Calculated properties

AlSr2S3 (P2/c, no. 13) by r²SCAN → maximum local moment m_max 0.21 μB, saturation magnetisation μ_0M_s 0.00 T, magnetic energy difference ΔE = E_other − E_FM (lowest-energy other order) -14 meV per magnetic atom
Sr2YMn2FeO9 (P3) by r2SCAN+U → maximum local moment m_max 3.85 μB, saturation magnetisation μ_0M_s 0.00 T, magnetic energy difference ΔE = E_other − E_FM (lowest-energy other order) -8 meV per magnetic atom
Cu5O4F (P2_1/m, no. 11) by r2SCAN+rVV10 → maximum local moment m_max 0.61 μB, saturation magnetisation μ_0M_s 0.00 T, magnitude of the spin polarisation P at the Fermi energy 0.00 %, magnetic energy difference ΔE = E_other − E_FM (lowest-energy other order) -36 meV per magnetic atom
Fe3MnV4 (P4/mmm, no. 123) by r²SCAN → maximum local moment m_max 2.87 μB, saturation magnetisation μ_0M_s 0.62 T, magnitude of the spin polarisation P at the Fermi energy 1 %
ZrCoPdIn (F-43m) by r²SCAN → maximum local moment m_max 1.76 μB, saturation magnetisation μ_0M_s 0.00 T, magnitude of the spin polarisation P at the Fermi energy 0.00 %, magnetic energy difference ΔE = E_other − E_FM (lowest-energy other order) -29 meV per magnetic atom
NiVSi2 (I4/mmm, no. 139) by r²SCAN → maximum local moment m_max 0.42 μB, saturation magnetisation μ_0M_s 0.18 T, magnitude of the spin polarisation P at the Fermi energy 72 %, magnetic energy difference ΔE = E_other − E_FM (lowest-energy other order) 12 meV per magnetic atom
Al2MnTe4 (P-3m1, no. 164) by r2SCAN+rVV10 → maximum local moment m_max 4.39 μB, saturation magnetisation μ_0M_s 0.00 T, magnetic energy difference ΔE = E_other − E_FM (lowest-energy other order) -17 meV per magnetic atom
BiLa2S5 (I4/mmm, no. 139) by r2SCAN+rVV10 (remark: the magnetic order is undecided) → maximum local moment m_max 0.19 μB, saturation magnetisation μ_0M_s 0.00 T, magnitude of the spin polarisation P at the Fermi energy 0.00 %, magnetic energy difference ΔE = E_other − E_FM (lowest-energy other order) -2 meV per magnetic atom